Calculated properties

| compound | space group | case | functional | lattice parameter a [Å] | lattice constant c [Å] | theoretical density [g cm⁻³] | ⟨dNN⟩ [Å] | minimum distance from Ta to its nearest neighbors [Å] | longest Ta bond length in the first coordination shell [Å] |
|---|---|---|---|---|---|---|---|---|---|
| tetragonal Ta3Pd2 | I4/mmm, no. 139 | -1% biaxial strain parallel to (001) | DFT (r2SCAN) | 3.252 | 15.67 | 15.14 | 2.732 | 2.702 | 3.373 |